Computed values

At the DFT-HSE06 level, orthorhombic BaAuScSe2S [Cmcm] shows a computed band gap of 1.7 eV. According to DFT-HSE06, Y2MgS4 [Cmc21] has a computed band gap of 2.2 eV. In the lab, Y2MgS4 (phase not stated) shows a band gap of 2.38 eV (monoclinic).